Calculated properties

Compound	System	Functional	Remark	Result
germanium at the coincidence-lattice interface of copper (111) with the (0001) face of β-phase Si3N4	interfacial solute density of one atom per 0.50 nm², 9:1 surface cells in coincidence at 0°, Si3N4 side strained by -0.3% and -0.3%	RPBE	the same calculation in r2SCAN missed its lab check; an idealized interface, with no sites tried inside the Si3N4; the conductor would break within itself first; the fracture surfaces are metastable	Rice-Wang change in cleavage work per impurity atom (negative when embrittling), impurity left on the Cu side of the cleaved interface -0.41 eV
Zn at the (530)[001] Σ17 symmetric tilt GB in bcc Mo	one impurity atom per 0.87 nm²	RPBE	only its sign in r2SCAN was checked against measurements	Rice-Wang change in work of separation per solute atom, solute at its most stable site on either fracture surface (negative if embrittling) -1.33 eV
P-for-Si substitution at the (211) twin boundary in C11b MoSi2	one impurity atom per 0.85 nm²	DFT-PBEsol	not checked against measurements	Rice-Wang change in work of separation per solute atom, solute at its most stable site on either fracture surface (negative if embrittling) -0.70 eV
Pd atom at the [1-210]-axis symmetric tilt grain boundary on the (10-12) plane of hcp Ru	one impurity atom per 0.69 nm²	DFT (r2SCAN)	only its sign was checked against measurements	ΔW_sep per solute atom (Rice-Wang), as-cleaved solute site, negative for embrittlement -0.20 eV; work of separation with solute minus that without, per area (solute not moved to another surface site after cleavage) -0.05 J/m^2
sulfur at the coincidence interface joining Ir(111) to a graphene bilayer	one solute per 0.83 nm² of interface, 13:16 surface-cell match, rotation angle 13.9°, graphene under -0.5% and -0.5% in-plane strain	rev-vdW-DF2	the same calculation in r2SCAN missed its lab check; an idealized interface, with no sites tried inside the graphene	Rice-Wang change in cleavage work per impurity atom (negative when embrittling), impurity left on the Ir side of the cleaved interface -1.30 eV
interfacial Ni in the Ru(0001)/Ti-TiN(111) coincidence interface (Ti-terminated TiN)	interfacial solute density of one atom per 1.01 nm², 16:13 surface cells in coincidence at 13.9°, TiN side strained by 0.3% and 0.3%	DFT-PBEsol	the same calculation in r2SCAN missed its lab check; an idealized interface, with no sites tried inside the TiN; the conductor would break within itself first	Rice-Wang change in cleavage work per impurity atom (negative when embrittling), impurity left on the Ru side of the cleaved interface 0.17 eV
S substituting for Si at the coincidence interface of tetragonal WSi2(110) with Si-terminated 3C-SiC(111)	interfacial solute density of one atom per 0.71 nm², 4:9 surface cells in coincidence at 0.2°, SiC side strained by -1.7% and -2.5%	RPBE	the same calculation in r2SCAN missed its lab check; an idealized interface, with no sites tried inside the SiC	solute-induced change in the work of separation per solute atom in the Rice-Wang model, solute on the WSi2 side after fracture (negative = embrittling) -0.53 eV
interstitial N at the coincidence interface of Si-terminated CoSi2(111) with bcc Ta(110)	one solute atom per 1.22 nm², matched at 5:8 surface cells, rotated by 24.7°, Ta strained by 0.5% and -1.5%	RPBE	the same calculation in r2SCAN missed its lab check; an idealized interface, with no sites tried inside the Ta; the conductor would break within itself first	Rice-Wang change in cleavage work per impurity atom (negative when embrittling), impurity left on the Ta side of the cleaved interface -0.96 eV
C interstitial at the Σ5 (210)/[001] symmetric tilt GB in Cu3Au-type Al3Sc	one impurity atom per 1.12 nm²	RPBE	not checked against measurements	Rice-Wang change in work of separation per solute atom, solute at its most stable site on either fracture surface (negative if embrittling) -0.58 eV
Co at the Σ3 symmetric tilt boundary with (111) boundary plane and [1-10] tilt axis in fcc Rh	one impurity atom per 0.75 nm²	RPBE	only its sign in r2SCAN was checked against measurements	ΔW_sep per solute atom (Rice-Wang), as-cleaved solute site, negative for embrittlement 0.03 eV
boron at the coincidence interface joining Ir(111) to bcc Ta(110)	interfacial solute density of one atom per 0.77 nm², 6:5 surface cells in coincidence at 19.5°, tantalum layer strained by 0.8% and -1.3%	RPBE	the same calculation in r2SCAN missed its lab check; an idealized interface, with no sites tried inside the Ta; the conductor would break within itself first	Rice-Wang change in cleavage work per impurity atom (negative when embrittling), impurity left on the Ir side of the cleaved interface -0.55 eV
S substituting for Si at the coincidence interface of tetragonal MoSi2(110) with N-terminated TiN(111)	one solute atom per 0.71 nm², matched at 4:9 surface cells, rotated by 0.1°, TiN strained by 0.9% and 0.6%	DFT-PBEsol	the same calculation in r2SCAN missed its lab check; an idealized interface, with no sites tried inside the TiN; the fracture surfaces are metastable	solute-induced change in the work of separation per solute atom in the Rice-Wang model, solute on the MoSi2 side after fracture (negative = embrittling) -2.16 eV
interstitial B at the coincidence interface of Al-terminated θ-CuAl2(001) with O-terminated α-quartz SiO2(0001)	interfacial solute density of one atom per 1.08 nm², 3:5 surface cells in coincidence at 15°, SiO2 side strained by 3.5% and -0.4%	RPBE	the same calculation in r2SCAN missed its lab check; an idealized interface, with no sites tried inside the SiO2; the partner has distorted; the conductor would break within itself first; the fracture surfaces are metastable; the bare oxygen-rich face may have a lower form	solute-induced change in the work of separation per solute atom in the Rice-Wang model, solute on the CuAl2 side after fracture (negative = embrittling) 0.51 eV
magnesium at the coincidence-lattice interface of rhodium (111) with the titanium-terminated (111) face of TiN	interfacial solute density of one atom per 1.00 nm², 16:13 surface cells in coincidence at 13.9°, TiN side strained by -0.4% and -0.4%	DFT (r2SCAN)	this method missed its lab check; an idealized interface, with no sites tried inside the TiN; the conductor would break within itself first	solute-induced change in the work of separation per solute atom in the Rice-Wang model, solute on the TiN side after fracture (negative = embrittling) 0.70 eV; ΔW_sep (solute on the TiN fracture surface) 0.11 J/m^2
F at the Σ3 symmetric tilt boundary with (112) boundary plane and [1-10] tilt axis in fcc Ir	one impurity atom per 0.72 nm²	DFT-PBEsol	only its sign in r2SCAN was checked against measurements	ΔW_sep per solute atom (Rice-Wang), as-cleaved solute site, negative for embrittlement -1.84 eV
Tl segregated at the Σ7 (321)[-111] symmetric tilt grain boundary in fcc Au	one impurity atom per 0.95 nm²	RPBE	only its sign in r2SCAN was checked against measurements	Rice-Wang change in work of separation per solute atom, solute at its most stable site on either fracture surface (negative if embrittling) -0.91 eV
Zr at the coincidence interface of Cu(111) with cubic (3C) SiC(111) terminated by Si	interfacial solute density of one atom per 0.72 nm², 13:9 surface cells in coincidence at 13.9°, SiC side strained by -1.4% and -1.4%	DFT (r2SCAN)	this method missed its lab check; an idealized interface, with no sites tried inside the SiC; the conductor would break within itself first	Rice-Wang change in cleavage work per impurity atom (negative when embrittling), impurity left on the Cu side of the cleaved interface 0.70 eV; ΔW_sep (solute on the Cu fracture surface) 0.16 J/m^2
C at the coincidence-site interface joining Ir(111) to TiN(001)	interfacial solute density of one atom per 1.02 nm², 16:11 surface cells in coincidence at 4.3°, TiN side strained by 3.6% and 0.3%	DFT-PBEsol	the same calculation in r2SCAN missed its lab check; an idealized interface, with no sites tried inside the TiN	Rice-Wang change in cleavage work per impurity atom (negative when embrittling), impurity left on the Ir side of the cleaved interface 0.26 eV
F at the coincidence interface of W(110) with N-terminated TiN(111)	one solute atom per 0.99 nm², matched at 14:13 surface cells, rotated by 0.8°, TiN strained by 0.8% and -2.2%	RPBE	the same calculation in r2SCAN missed its lab check; an idealized interface, with no sites tried inside the TiN	Rice-Wang change in cleavage work per impurity atom (negative when embrittling), impurity left on the W side of the cleaved interface -3.15 eV
Mg at the Cu/TaN coincidence phase boundary, (111) plane of Cu against the Ta-terminated (0001) plane of WC-type TaN	interfacial solute density of one atom per 0.66 nm², 4:3 surface cells in coincidence at 30°, TaN side strained by -0.6% and -0.6%	DFT-PBEsol	the same calculation in r2SCAN missed its lab check; an idealized interface, with no sites tried inside the TaN; the conductor would break within itself first	solute-induced change in the work of separation per solute atom in the Rice-Wang model, solute on the TaN side after fracture (negative = embrittling) -0.57 eV
interstitial H at the Al3Sc(111)/Ti-terminated TiN(111) coincidence interface	interfacial solute density of one atom per 0.87 nm², 1:4 surface cells in coincidence at 0°, TiN side strained by -3.4% and -3.4%	DFT (r2SCAN)	this method missed its lab check; an idealized interface, with no sites tried inside the TiN; the conductor would break within itself first	solute-induced change in the work of separation per solute atom in the Rice-Wang model, solute on the TiN side after fracture (negative = embrittling) -0.61 eV; ΔW_sep (solute on the TiN fracture surface) -0.11 J/m^2
F at an interstitial site of the Σ5 (310)[001] symmetrical tilt boundary in CsCl-structured RuAl	one impurity atom per 0.84 nm²	RPBE	not checked against measurements	Rice-Wang change in work of separation per solute atom, solute at its most stable site on either fracture surface (negative if embrittling) -2.94 eV
Cl at the Σ13 (431)[-111] STGB in fcc Cu	one impurity atom per 0.98 nm²	DFT (r2SCAN)	only its sign was checked against measurements	Rice-Wang change in work of separation per solute atom, solute at its most stable site on either fracture surface (negative if embrittling) -2.86 eV; change in ideal work of separation per area, solute in its most stable free-surface site on either side -0.47 J/m^2
interstitial H at the Si-terminated CoSi2(111)/N-terminated WC-type TaN(0001) coincidence interface	interfacial solute density of one atom per 0.86 nm², 7:12 surface cells in coincidence at 10.9°, TaN side strained by -2.2% and -2.2%	DFT-PBEsol	the same calculation in r2SCAN missed its lab check; an idealized interface, with no sites tried inside the TaN; a lower structure may exist; the clean interface may be only metastable; the conductor would break within itself first; the fracture surfaces are metastable	solute-induced change in the work of separation per solute atom in the Rice-Wang model, solute on the CoSi2 side after fracture (negative = embrittling) -0.51 eV
C segregated to the coincidence interface between Cu(111) and N-terminated wurtzite AlN(000-1)	interfacial solute density of one atom per 0.72 nm², 13:9 surface cells in coincidence at 13.9°, AlN side strained by -2.2% and -2.2%	DFT (r2SCAN)	this method missed its lab check; an idealized interface, with no sites tried inside the AlN; may not be fully relaxed; the conductor would break within itself first; the fracture surfaces are metastable; includes a transfer of charge that parted faces wouldn't have	solute-induced change in the work of separation per solute atom in the Rice-Wang model, solute on the AlN side after fracture (negative = embrittling) -3.28 eV; ΔW_sep (solute on the AlN fracture surface) -0.73 J/m^2
interstitial F at the (101) twin grain boundary in C54-phase TiSi2	Γ = 1/0.80 atoms/nm², orthorhombic axes labelled so that a < b < c	RPBE	not checked against measurements	ΔW_sep per solute atom (Rice-Wang), as-cleaved solute site, negative for embrittlement -4.10 eV
F at the coincidence interface of Ir(111) with Ti(0001)	one solute atom per 1.02 nm², matched at 16:13 surface cells, rotated by 13.9°, Ti strained by 2.7% and 2.7%	RPBE	the same calculation in r2SCAN missed its lab check; an idealized interface, with no sites tried inside the Ti; the interface's composition is only metastable; a lower structure may exist; a lower, rearranged form isn't counted; the conductor would break within itself first	Rice-Wang change in cleavage work per impurity atom (negative when embrittling), impurity left on the Ir side of the cleaved interface 0.82 eV
Si substituting for Al at the coincidence interface of NiAl(110) with bcc Ta(110)	one solute atom per 0.70 nm², matched at 2:3 surface cells, rotated by 0°, Ta strained by 0.1% and 0.1%	DFT (r2SCAN)	this method missed its lab check; an idealized interface, with no sites tried inside the Ta; the conductor would break within itself first	Rice-Wang change in cleavage work per impurity atom (negative when embrittling), impurity left on the Ta side of the cleaved interface 1.76 eV; ΔW_sep (solute on the Ta fracture surface) 0.41 J/m^2
interstitial F at the metastable form of the coincidence interface of Al-terminated θ-CuAl2(001) with N-terminated WC-type TaN(0001)	interfacial solute density of one atom per 1.08 nm², 3:15 surface cells in coincidence at 15°, TaN side strained by 0.1% and -3.7%	DFT-PBEsol	the same calculation in r2SCAN missed its lab check; an idealized interface, with no sites tried inside the TaN; the clean interface may be only metastable; a lower structure may exist; the fracture surfaces are metastable; a lower, rearranged form on a fracture surface isn't counted; the conductor would break within itself first	solute-induced change in the work of separation per solute atom in the Rice-Wang model, solute on the TaN side after fracture (negative = embrittling) -1.50 eV
interstitial B at the coincidence interface of RuAl(110) with Si-terminated 3C-SiC(111)	one solute atom per 1.64 nm², matched at 13:20 surface cells, rotated by 16.1°, SiC strained by 0.8% and -1.3%	DFT-PBEsol	the same calculation in r2SCAN missed its lab check; an idealized interface, with no sites tried inside the SiC; a lower, rearranged form isn't counted	solute-induced change in the work of separation per solute atom in the Rice-Wang model, solute on the RuAl side after fracture (negative = embrittling) 0.42 eV
ruthenium at the coincidence-lattice interface of copper (111) with the nitrogen-terminated (111) face of TiN	interfacial solute density of one atom per 0.66 nm², 4:3 surface cells in coincidence at 30°, TiN side strained by -2.4% and -2.4%	DFT (r2SCAN)	this method missed its lab check; an idealized interface, with no sites tried inside the TiN; the two sides sheared, so it depends on the coverage	Rice-Wang change in cleavage work per impurity atom (negative when embrittling), impurity left on the Cu side of the cleaved interface 0.23 eV; ΔW_sep (solute on the Cu fracture surface) 0.06 J/m^2
Si-terminated CoSi2(111)/Ti(0001) coincidence interface containing interstitial H	interfacial solute density of one atom per 0.86 nm², 7:12 surface cells in coincidence at 10.9°, titanium layer strained by -2.2% and -2.2%	DFT (r2SCAN)	this method missed its lab check; an idealized interface, with no sites tried inside the Ti; the partner has distorted; the fracture surfaces are metastable; the host has moments that may be an artifact; the interface was relaxed in a higher electronic state; the conductor would break within itself first	Rice-Wang change in cleavage work per impurity atom (negative when embrittling), impurity left on the Ti side of the cleaved interface -0.33 eV; ΔW_sep (solute on the Ti fracture surface) -0.06 J/m^2